Pt1 Ta1 (space group Pmma, #51) by r2SCAN+D3(BJ)-ATM+SOC => ΔE_f -0.65 eV atom⁻¹
Cu1 Ir1 Ni1 (space group P3m1, #156) by PBEsol+SOC => electronic DOS in a window of about ±0.2 eV centered on the Fermi energy 1.191 states/eV per atom, largest atomic spin magnetic moment 0.434 Bohr magnetons, maximum absolute m_orb over all atomic sites 0.048 Bohr magnetons
GeSiO4 (space group Cmmm) by HSE06 => calculated energy band gap 5.32 eV
Cu1 Pt2 Sc1 (space group I4/mmm, #139) by r2SCAN+SOC => V/N 15.2 A^3/atom
As1 Bi1 O1 Sr4 (space group I4mm, #107) by PBEsol (remark: doubtful: two programs disagree under PBEsol) => ⟨ε_∞⟩ 8.927, isotropically averaged refractive index n(λ → ∞) 2.988
Co1 Cu1 Ga1 Ti1 (space group F-43m, #216), at 4 GPa by HSE06 => lowest optical phonon frequency at Γ (imaginary shown as negative) 105.3 cm⁻¹
Li5 Pd1 (space group P-62m, #189), on the lattice of Mg5Pd by HSE06 => electronic DOS in a window of about ±0.2 eV centered on the Fermi energy 0.321 states/eV per atom
C4 Ca1 N4 Pb1 S4 (space group C2, #5) by HSE06 => mass density 3.038 g/cm^3, average nearest-neighbor distance 1.505 Å, unit-cell edge length a 10.04 Å, unit-cell parameter b 6.433 Å, unit-cell edge length c 8.120 Å, lattice angle β of the conventional cell 89.91 deg